Crystal  Symmetry  System  Theory  Remark  Substitutional energy [eV]
In2Mg6N  P4/mmm, #123  aluminum-on-indium substitution, on 1 of 8 sublattice sites  DFT-LDA  doubtful: it includes the strain energy of another functional's geometry  0.49
TiSi2C3  Cm  Ga substituting for Si (site 1 of 4), 1 in 16  DFT (PBEsol)  -  2.37
CaRuO4  I41/amd  Os substituting for Ru, 1 in 8  DFT (PBEsol)  doubtful: two programs disagree under PBEsol  -0.23
monoclinic As2Se3  P2_1/c, #14  tellurium-on-selenium substitution (site 1 of 3), on 1 of 24 sublattice sites  r2SCAN+D3(BJ)  -  0.43
Lu2O3  R-3c, #167  nitrogen-on-oxygen substitution, on 1 of 18 sublattice sites  DFT (PBEsol)  -  5.52
CsCl-type AuCs  -  zinc-on-gold substitution, on 1 of 16 sublattice sites  r2SCAN meta-GGA  doubtful  1.49
ordered Zr0.5Ti0.5Se2  P2/m, #10  scandium-on-zirconium substitution, on 1 of 4 sublattice sites  rVV10  -  -0.16
CdSiP2 chalcopyrite  -  copper-on-cadmium substitution, on 1 of 8 sublattice sites  PET-OMAD-S (machine-learned potential)  -  0.34